DFT results

DFT (r2SCAN) run on AgZnF4 [P21/c, No. 14] finished: ΔH_f = -1.9 eV/atom
DFT (r2SCAN) run on Mg7Rh2In2 [Immm] finished: unscreened Drude plasma frequency ħω_p = 4.92 eV, lowest of the three principal unscreened plasma energies = 4.31 eV, position of the lowest plasmon resonance = 12.63 eV, plasmonic quality factor −ε_1/ε_2 at 633 nm = 0.27, solar absorptivity of the opaque material = 33 %, visible transmittance T_vis at a film thickness of 10 nm = 23 %
DFT (r2SCAN) run on Ca3Zn2Ga3 [Cmcm, No. 63] finished: spectral width of the indefinite-permittivity range = 0.00 eV, interband ε_2 averaged over 800–2500 nm = 29
hybrid DFT (HSE06) run on C5H8LiNO4 [P1, No. 1] finished: calculated E_g^dir = 6.86 eV, calculated band gap including spin-orbit coupling = 6.84 eV
hybrid DFT (HSE06) run on NiMn2I6 [C2/m, No. 12] finished: largest magnitude of the magnetisation integrated over one Mn-centred atomic sphere = 4.61 μ_B, largest magnitude of the magnetisation integrated over one Ni-centred atomic sphere = 1.56 μ_B
r²SCAN with spin–orbit coupling run on C14H10O6U [C2/m, No. 12] finished: r2SCAN band gap with spin-orbit coupling = 1.77 eV
DFT (r2SCAN) run on V4ZnGaN2 [P-6m2, No. 187] finished: ΔH_f = -0.8 eV/atom
DFT (r2SCAN) run on Ba2ZnIn3Al4 [P-4m2, No. 115] finished: density of states at the Fermi level = 0.27 per eV per atom
DFT (r2SCAN) run on L10 NiPt [P4/mmm, No. 123] finished: magnetisation μ_0M = 0.57 T, P(E_F) = -61 % [expt.: NiPt (disordered, Fm-3m): saturation moment per atom 0.25 μB (disordered, vibrating sample magnetometer)]
DFT (r2SCAN) run on ZrMoSi [I4/mmm, No. 139] finished: Mo NQCC (absolute value) = 0.569 MHz, position of the highest-frequency peak in the molybdenum NQR spectrum = 0.162 MHz, zz component of the Si electric-field-gradient tensor in its principal axis system = -0.21 ×10²¹ V/m², Si-site field-gradient asymmetry parameter = 0.01
DFT (r2SCAN) run on Hf4IrAs [P4/mcc] finished: density of states at the Fermi level = 0.75 per eV per atom
r²SCAN+rVV10 run on K2U2SnTe6 [C2/m, No. 12] finished: energy separation to the next valence band of the same spin = 0.00 eV